{"formula": "Pd6CrW", "sg": "Pmm2", "case": "lattice parameters set to WCrNi6 values", "xc": "PBEsol", "total magnetic moment per atom [μB/atom]": 0.00}
{"formula": "Fe5Si", "sg": "P-3m1", "case": "+1% biaxial strain in the (0001) plane", "xc": "LDA", "total magnetic moment per atom [μB/atom]": 1.47}
{"formula": "Mn3CrS6", "sg": "R-3", "xc": "PBEsol", "total magnetic moment per atom [μB/atom]": 0.53}
{"formula": "FeRuBi2O6", "sg": "Cm", "xc": "LAK", "total magnetic moment per atom [μB/atom]": 0.60}
{"formula": "Au3AgNi8", "sg": "P-6m2", "xc": "r2SCAN", "total magnetic moment per atom [μB/atom]": 0.45}
{"formula": "SnCo2Fe2", "sg": "R-3m", "xc": "LDA", "total magnetic moment per atom [μB/atom]": 1.50}
{"formula": "Au2Cr", "sg": "Pnma", "case": "3 GPa", "xc": "TASK", "total magnetic moment per atom [μB/atom]": 0.00}
{"formula": "Ir2RbCs3Cl2Br10", "sg": "Pmm2", "xc": "PBEsol", "total magnetic moment per atom [μB/atom]": 0.11}
{"formula": "AlAu3Mn2", "sg": "P4mm", "xc": "WC", "total magnetic moment per atom [μB/atom]": 1.34}
{"formula": "hcp Ni", "sg": "P63/mmc", "case": "+2.25% shear strain between [0001] and [1-100]", "xc": "PBEsol", "total magnetic moment per atom [μB/atom]": 0.67, "experiment": "unstrained Ni (Fm-3m): saturation moment per atom 0.6 μB (bulk value)"}
{"formula": "HfMn2TeO8", "sg": "Cmmm", "case": "ferromagnetic order", "xc": "PBEsol+SOC", "total magnetic moment per atom [μB/atom]": 0.50}
{"formula": "ZnFe4Ti", "sg": "F-43m", "case": "(110)-plane biaxial strain: +0.8%", "xc": "PBEsol", "remark": "doubtful", "total magnetic moment per atom [μB/atom]": 0.95}
{"formula": "HfTaTi2O8", "sg": "C2/m", "case": "on the lattice of HfTaNb2O8", "xc": "r2SCAN", "total magnetic moment per atom [μB/atom]": 0.08}
{"formula": "VHfS3Te", "sg": "P3m1", "case": "(0001)-plane biaxial strain: +1.5%", "xc": "rev-vdW-DF2", "total magnetic moment per atom [μB/atom]": 0.19}
{"formula": "UCo2Si2", "sg": "Fmmm", "case": "+2% biaxial strain in the (001) plane", "xc": "r2SCAN", "total magnetic moment per atom [μB/atom]": 0.30}
{"formula": "Mn4NiGa5", "sg": "P4/mmm", "xc": "LDA", "total magnetic moment per atom [μB/atom]": 0.96}
{"formula": "Ga2Co21B6", "sg": "Fm-3m", "case": "8 GPa", "xc": "r2SCAN", "total magnetic moment per atom [μB/atom]": 0.86}
{"formula": "Ni3Mn3Fe", "sg": "P1", "case": "lattice parameters set to FeMn3Pd3 values", "xc": "PBEsol", "total magnetic moment per atom [μB/atom]": 0.00}
{"formula": "Cu6Ni6Ag2Co", "sg": "Fmm2", "case": "4 GPa", "xc": "OFR2", "total magnetic moment per atom [μB/atom]": 0.31}
{"formula": "Mn4Sr2Si3Ge", "sg": "Amm2", "case": "8 GPa", "xc": "HSE06", "total magnetic moment per atom [μB/atom]": 1.32}
{"formula": "MnCo2Pd5", "sg": "Cmmm", "xc": "LDA", "total magnetic moment per atom [μB/atom]": 1.13}
{"formula": "CoFeReGe", "sg": "F-43m", "xc": "PBEsol+SOC", "total magnetic moment per atom [μB/atom]": 0.85}
{"formula": "AlFe3", "sg": "Fm-3m", "case": "under uniaxial strain of -3.6% in the [111] direction", "xc": "PBEsol+SOC", "total magnetic moment per atom [μB/atom]": 1.40, "experiment": "unstrained AlFe3 (Fm-3m): saturation moment per atom 1.3 μB"}
{"formula": "CrMgSi4O10", "sg": "P4/ncc", "xc": "r2SCAN", "total magnetic moment per atom [μB/atom]": 0.25}
{"formula": "Zn2Fe3Ho", "sg": "P6/mmm", "xc": "MVS", "total magnetic moment per atom [μB/atom]": 1.80}
{"formula": "Au3Cr", "sg": "P63/mmc", "case": "uudd state", "xc": "WC", "total magnetic moment per atom [μB/atom]": 0.00}
{"formula": "CoRb2F4", "sg": "I4/mmm", "case": "under uniaxial strain of -2% in the [110] direction", "xc": "HSE06", "total magnetic moment per atom [μB/atom]": 0.43}
{"formula": "Ga5Fe4Si3", "sg": "C2", "xc": "PBEsol", "total magnetic moment per atom [μB/atom]": 0.09}
{"formula": "CoIr9Ru2", "sg": "P4/mmm", "case": "(001)-plane biaxial strain: -1.2%", "xc": "MS1", "remark": "doubtful", "total magnetic moment per atom [μB/atom]": 0.12}
{"formula": "SnFe2Ba3O9", "sg": "P-3m1", "xc": "HSE06", "total magnetic moment per atom [μB/atom]": 0.53}
{"formula": "Mn2TiS6", "sg": "C2/m", "case": "1 GPa", "xc": "r2SCAN+rVV10", "total magnetic moment per atom [μB/atom]": 0.67}
{"formula": "Ru5Co4Nb", "sg": "P4/mmm", "xc": "r2SCAN", "total magnetic moment per atom [μB/atom]": 0.75}